Calculations on an O atom (bonded to 2 In and 1 Ga at 1.82 to 2.16 Å) (the higher in coupling of 2 such) in a-InGaZnO4 cooled at a rate of 3 × 10¹² K/s (defect-free, melt-quenched sample 2) with LAK on r²SCAN geometries (remark: such values missed their lab check; a learned potential made the glass) yield a C_Q(¹⁷O) of 4.92 MHz. With optB88-vdW//rev-vdW-DF2, we obtain for an adlayer of atomic Co on Co(0001) (0.85 nm² of surface per periodic cell) (remark: not checked against measurements) a mean formation energy per adsorbate at 1.2 per nm², against Co(s) of 0.98 eV and a mean formation energy per adsorbate at 18.8 per nm², against Co(s) of 0.02 eV. Calculations on wurtzite-type Al0.67Sc0.33N with gadolinium substituted on 4.17% of the cation sites (zero pressure, one Al30Sc16Gd2N48 SQS) with r²SCAN+rVV10 yield a low-frequency dielectric constant for E ⊥ c, clamped cell of 9.81 and a static dielectric tensor component ε33 at fixed strain of 13.61. With DFT-r2SCAN, we obtain for cleavage along a (110) plane doped with S at Mo sites in Mo in Im-3m (Γ_S = 3.56 nm⁻² (1 per 4 primitive 2D cells), cell charge q = 0, cleaved between atomic planes spaced by 2.23 Å) a rigid decohesion energy at an opening of 2.2 Å of 4.333 J m-2 and an unrelaxed W_sep at large separation of 4.942 J m-2. Calculations on Si on Sb's site in orthorhombic Sb2Se3 in Pnma (on the 4c site with 5 Se neighbours at a mean 2.84 Å, with the pure elements as reservoirs) with rev-vdW-DF2 with HSE06 band edges (remark: a lower state may be missing; not checked against measurements) yield a ΔHf (EF = E_VBM + Eg/2) of 0.47 eV and a lowest-formation-energy charge state at midgap of 1 e. Calculations on 1/2[1-11](110) slip in W in Im-3m with RPBE on r²SCAN geometries (remark: not checked against measurements) yield an unstable stacking-fault energy, relaxed only along the normal of 1700 mJ/m². Calculations on tetrakis(dimethylamido)molybdenum adsorbed on amorphous SiO2 with 4.1 OH per nm² (1.45 nm² cell) with transition-state theory on rev-vdW-DF2//r²SCAN+rVV10 (remark: not checked against measurements; one patch of a glass that a learned potential made; the slab has a lower form) yield an Arrhenius desorption activation energy of the intact molecule at 250 °C of 1.20 eV, a log10 of the molecular desorption rate constant in s⁻¹ at 150 °C of 5.4, a log10 of the molecular desorption rate constant in s⁻¹ at 250 °C of 8.1, a log10 of the molecular desorption rate constant in s⁻¹ at 350 °C of 10.0 and a log10 of the molecular desorption rate constant in s⁻¹ at 450 °C of 11.3. Calculations on LiTaO3 in R3c (LiNbO3-type structure, in compression along [0001], other stresses relaxed) with DFT-r2SCAN (remark: past the first instability in r2SCAN) yield an effective elastic modulus of the slowest sound wave at a compressive strain of 14% of -43.7 GPa, an effective elastic modulus of the slowest sound wave at a compressive strain of 16% of -946.3 GPa, an effective elastic modulus of the slowest sound wave at a compressive strain of 18% of -173.4 GPa, an effective elastic modulus of the slowest sound wave at a compressive strain of 20% of -330.0 GPa and an effective elastic modulus of the slowest sound wave at a compressive strain of 29% of -664.3 GPa. Calculations on the electron-induced loss of a singly charged chlorine cation from gas-phase WCl4(OH) leaving neutral WCl3(OH) and 2 free electrons with PBE0-D3(BJ)//ωB97X-D3(BJ) (remark: not checked against measurements) yield a minimum energy thermochemically required for the reaction at 0 K of 16.18 eV. Calculations on the reaction RuCp2* → Ru(cyclo[CCHCHCHCH])(Cp)* + H* on Ru(0001) precovered with 5.0 O per nm² (1.59 nm² of surface per periodic cell) with harmonic transition-state theory on rev-vdW-DF2 (remark: this method missed its lab check on clean surfaces' barriers; any barrier to entering the layer is left out; may be too fast, as any rise to the separated fragments isn't counted) yield a log10 of the reactive sticking coefficient at 300 °C, neglecting site blocking by the layer of 0.0. With r²SCAN+rVV10, we obtain for single Ir atom on freestanding monolayer 1H-MoTe2 with a V_Mo defect (remark: not checked against measurements; leaving the opening costs more) a permeation barrier across the sheet, referenced to the lowest-energy site of 4.78 eV. With CCSD(T)//ωB97X-D3(BJ), we obtain for the gas-phase dissociative ionization e⁻ + CF2CFCF2 → CF2=C=CF2 + F⁺ + 2 e⁻ (parent molecule: pentafluoroallyl radical) (remark: not checked against measurements) a minimum energy thermochemically required for the reaction at 0 K of 19.95 eV. With HSE06 (relaxed in HSE06), we obtain for V_O in a-In-Ga-Zn-O (In:Ga:Zn = 1:4:1) (number of atoms: 174, sample index: 3) (remark: a learned potential made the glass; not checked against measurements) a long-range Em from the lowest-energy site in the +2 charge state of 1.45 eV. Calculations on the reaction [C5H7O2]* + Ru(dmbd)(CO)3 → [C5H7O2]Ru(dmbd)(CO)2* + CO (Ru(dmbd)(CO)3 = tricarbonyl(2,3-dimethylbutadiene)ruthenium) at a full inhibitor layer of acetylacetone (enol) (bound by Hacac → C5H7O2* + ½ H2; 2.7 per nm²) on Cu(111) (clean surface) (cell footprint 1.48 nm²) with r²SCAN+rVV10 yield a TS bond length of the reacting Ru–O pair of 2.66 Å and a TS bond length of the reacting Ru–C pair of 2.75 Å. Calculations on a neutral He atom interacting with a neutral W atom in vacuum (lowest-lying state found, unrestricted orbitals) with scalar-relativistic r²SCAN yield a ⟨S^2⟩ at 0.8 Å separation of 2.23, a ⟨S^2⟩ at 0.9 Å separation of 2.31, a ⟨S^2⟩ at 1 Å separation of 6.03, a ⟨S^2⟩ at 1.1 Å separation of 6.04, a ⟨S^2⟩ at 1.2 Å separation of 6.05 and a ⟨S^2⟩ at 1.3 Å separation of 6.06. With r²SCAN+rVV10, we obtain for an N atom (in C12H31N4W; bonded to 2 C and W; accepting an H bond from O) of reacted W(NtBu)2(NMe2)2 (turned into C12H31N4W (with H from the slab, on O)) on amorphous Al2O3 with 7.2 OH groups/nm² (at a coverage of 0.45/nm²) (remark: one small patch, and a learned potential made the glass; the surface is metastable, as it has a lower form; other products may be lower) a shortest N–C bond length of 1.46 Å, a longest N-C bond distance of 1.47 Å, a N–W bond length of 2.02 Å, a length of the hydrogen bond accepted from oxygen, measured between H and the acceptor of 2.01 Å and a height along the surface normal, measured from the adsorbate-free slab's topmost heavy atom of 0.9 Å. With ωB97X-D3(BJ), we obtain for gaseous TaCl5(NHMe2)⁻ (doublet, anion of: pentachloro(dimethylamine)tantalum) a vibrational zero-point energy of 2.793 eV. Calculations on 1/2[1-10](111) slip in SiC in F-43m (shuffle-type slip, interplanar direction compressed by 3%, energy counted with the work against the fixed normal stress) with DFT-r2SCAN (remark: not checked against measurements) yield an unstable stacking-fault energy, relaxed only along the normal of 4310 mJ/m², a u_max/u_slip on the γ-line, with relaxation only perpendicular to the slip plane of 0.5 and a peak restoring shear stress from the GSFE curve, normal-only relaxation of 45.74 GPa. Calculations on the aqueous cleavage of the Si-N bond of Si(OSiH3)3-NHSiH3 (a cluster model of silicon oxynitride) by OH⁻ (3 further explicit waters, etchant at 1 mol/L, associative path) with ωB97M-V/SMD//B3LYP-D4 (remark: this method missed its lab check) yield a ΔEel(separated reactants → reactant complex) of -35.0 kJ mol⁻¹, an electronic energy of the first transition state (Si-O bond formation) relative to the separated reactants of -41.4 kJ mol⁻¹, an electronic energy of intermediate 1 (adduct) referenced to the infinitely separated reactants of -97.8 kJ mol⁻¹, a TS2 electronic energy (H transfer, vs. free reactants) of -46.7 kJ mol⁻¹, an Eel(INT2, adduct) − Eel(separated reactants) of -59.8 kJ mol⁻¹ and a ΔE‡_elec (separated reactants → TS3, Si–N bond rupture with H transfer) of -53.1 kJ mol⁻¹. Calculations on CF2 on a fluorinated rutile SnO2(110) slab with 4.7 terminal and 4.7 bridging F per square nanometre (molecular adsorbate, areal density 0.78 nm⁻²) with rev-vdW-DF2//r²SCAN+rVV10 (remark: not checked against measurements; depends on the slab's thickness; at best metastable, as a reacted form is lower in r2SCAN+rVV10; a bond of the surface opens) yield a binding energy to the surface (negative if bound) of -0.69 eV. With DFT-r2SCAN, we obtain for an H atom (neighbours Ga at 1.77 Å (which has 4 O); nearest O at 1.86 and 2.54 Å) at interstitial H (charge 0; as H on metal; nearest metals Ga at 1.8 Å, Ga at 2.3 Å, Ga at 2.7 Å, Ga at 3.0 Å and Ga at 3.0 Å) in a-Ga2O3 (remark: a learned potential made the glass; this form is never the stable one in HSE06) an A_iso(¹H) of 906 MHz, a ¹H A-tensor principal value (smallest by absolute value) of 898 MHz, a ¹H hyperfine coupling tensor principal component (intermediate in magnitude) of 906 MHz and a strongest principal hyperfine coupling to the hydrogen-1 nucleus of 914 MHz. Calculations on 3-hexyne adsorbed on amorphous Si3N4 with 4.3 NH2 and 4.3 NH per nm² (molecular adsorbate, areal density 0.86 nm⁻²) with ωB97M-V//r²SCAN+rVV10 (remark: not checked against measurements; one small patch, and a learned potential made the glass; the surface is metastable, as it has a lower form; at best metastable, as a reacted form is lower in r2SCAN+rVV10) yield a binding energy to the surface (negative if bound) of -0.82 eV. With r²SCAN+rVV10, we obtain for wurtzite Al0.67Sc0.33N in which Be replaces 4.17% of the cations and O replaces 4.17% of the anions (zero pressure, one Al30Sc16Be2N46O2 SQS) a low-frequency dielectric constant for E ⊥ c, clamped cell of 9.38 and a static dielectric tensor component ε33 at fixed strain of 13.24. With DFT-r2SCAN, we obtain for Ir in Fm-3m (stretched along [210], otherwise unconstrained) (remark: not checked against measurements; in r2SCAN an instability sets in before the peak) an engineering strain corresponding to the ideal tensile strength of 10 %.